C3PbSi2 (P3m1), under an applied pressure of 3 GPa
functional: GW (G₀W₀@PBE)
calculated band gap: 1.0 eV